First-principles data

transition-state theory on r2SCAN+rVV10 predicts that a single Pd adatom on a monolayer of Pd adopting the in-plane lattice of Ru(0001) (remark: not checked against measurements; the added element's arrangement is assumed; only a scale, as the barrier is under 3 kT) has an adatom hop rate per path along the easy diffusion direction at 100 °C of 1e+11 s⁻¹, an adatom hop rate per path along the easy diffusion direction at 250 °C of 2.2e+11 s⁻¹ and an adatom hop rate per path along the easy diffusion direction at 400 °C of 3.4e+11 s⁻¹.
transition-state theory on r2SCAN+rVV10 gives one Cu adatom on Cu(111) with substitutional Ti at x = 0.25 in the first atomic layer (remark: not checked against measurements; the added element's arrangement is assumed) an adatom hop rate per path along the easy diffusion direction at 25 °C of 8700 s⁻¹, an adatom hop rate per path along the easy diffusion direction at 100 °C of 450000 s⁻¹, an adatom hop rate per path along the easy diffusion direction at 250 °C of 3.9e+07 s⁻¹ and an adatom hop rate per path along the easy diffusion direction at 400 °C of 4.7e+08 s⁻¹.
transition-state theory on RPBE with r2SCAN+rVV10's prefactor gives a single Mo adatom on Ta(110) with Pt in a quarter of its top layer (remark: not checked against measurements; the added element's arrangement is assumed) an adatom hop rate per path along the easy diffusion direction at 25 °C of 3.4e-10 s⁻¹, an adatom hop rate per path along the easy diffusion direction at 100 °C of 1e-05 s⁻¹, an adatom hop rate per path along the easy diffusion direction at 250 °C of 1.4 s⁻¹ and an adatom hop rate per path along the easy diffusion direction at 400 °C of 930 s⁻¹.
transition-state theory on RPBE with r2SCAN+rVV10's prefactor predicts that a single Ru adatom on the W(110) surface whose outermost layer is one-quarter Cu (remark: not checked against measurements; the added element's arrangement is assumed) has an adatom hop rate per path along the easy diffusion direction at 25 °C of 6.2e-10 s⁻¹, an adatom hop rate per path along the easy diffusion direction at 100 °C of 1.3e-05 s⁻¹, an adatom hop rate per path along the easy diffusion direction at 250 °C of 1.2 s⁻¹ and an adatom hop rate per path along the easy diffusion direction at 400 °C of 660 s⁻¹.
transition-state theory on RPBE with r2SCAN+rVV10's prefactor predicts that a single Ru adatom on the Mo(110) surface whose outermost layer is one-quarter Ge (remark: not checked against measurements; the added element's arrangement is assumed) has an adatom hop rate per path along the easy diffusion direction at 25 °C of 11 s⁻¹, an adatom hop rate per path along the easy diffusion direction at 100 °C of 1900 s⁻¹, an adatom hop rate per path along the easy diffusion direction at 250 °C of 680000 s⁻¹ and an adatom hop rate per path along the easy diffusion direction at 400 °C of 1.8e+07 s⁻¹.
transition-state theory on RPBE predicts that Cu/Cu(2 ML)/Co(0001) (single adatom, pseudomorphic film) (remark: not checked against measurements; the added element's arrangement is assumed; only a scale, as the barrier is under 3 kT) has an adatom hop rate per path along the easy diffusion direction at 25 °C of 5.5e+11 s⁻¹, an adatom hop rate per path along the easy diffusion direction at 100 °C of 6.9e+11 s⁻¹, an adatom hop rate per path along the easy diffusion direction at 250 °C of 9e+11 s⁻¹ and an adatom hop rate per path along the easy diffusion direction at 400 °C of 1e+12 s⁻¹.